| formula | symmetry | system | theory | result | measured |
|---|---|---|---|---|---|
| matlockite-type bismuth oxide iodide | - | - | r2SCAN+D4 | density 7.83 g/cm³; energy above competing phases -35 meV/atom | density = 7.92 g/cm³ |
| Sr2ZrO4 | Cmce, No. 64 | - | r2SCAN+rVV10 | net moment 0.00 μB per atom | - |
| MgNbN2 | C2/m | - | DFT-r2SCAN | density 5.78 g/cm³; cohesive energy 5.65 eV/atom; states at Fermi level 0.27 per eV per atom | - |
| TlPaO3 | Pm-3m, No. 221 | (100)-oriented surface | DFT-r2SCAN | surface energy 0.78 J/m² | - |
| SiO2: α-quartz with 1 N and 3 H added, in charge state +1, structure f2759e | - | - | PBEsol | energy from the start -1.23 eV | - |
| barium zincate | P3121, No. 152 | - | DFT-HSE06 | computed band gap 3.98 eV | - |
| LuPdPb | F-43m, No. 216 | (111)-oriented surface | r2SCAN+rVV10 | surface energy 1.33 J/m² | - |
| IrZnGa | Pnma, No. 62 | - | DFT-r2SCAN | net moment 0.00 μB per atom | - |
| Th2Sn | P63/mmc, No. 194 | (10-10)-oriented surface | DFT-PBE | surface energy 1.18 J/m² | - |
| TlSbF8 | P-1, No. 2 | - | DFT-r2SCAN | holes' distance to the next band at their edge 0.29 eV; electrons' least distance to the next band, among the states near their edge 2.95 eV; holes' least distance to the next band, among the states near their edge 0.07 eV | - |
| BaHfN2 | P4/nmm, No. 129 | (001)-oriented surface | r2SCAN+rVV10 | ionization potential 2.16 eV | - |
| TiC/HfO2 (2.9 nm)/SiO2 (0.4 nm) stack with 3 N in the O plane, 4 Al in the contact plane and 1 B in the second plane | - | - | PBE | threshold voltage 0.0915 V; log10 of the gate leakage -6.10 A/cm²; channel charge 10.2 10¹²/cm²; effective work function 4.30 eV; work of separation 5.76 J/m² | - |
| LiBe4AlN4 | C2/m, No. 12 | - | DFT-r2SCAN | density 2.98 g/cm³; energy above competing phases 42 meV/atom; cohesive energy 5.14 eV/atom | - |
| CsAcO2 | P-3m1, No. 164 | - | r2SCAN+rVV10 | energy of formation -2.73 eV per atom | - |
| orthorhombic zirconium molybdate | - | - | DD-r2SCANH with spin-orbit coupling | computed band gap 6.04 eV | - |
| NaLiAl2O4 | R-3m, No. 166 | - | DFT-HSE06 | computed band gap 7.39 eV | - |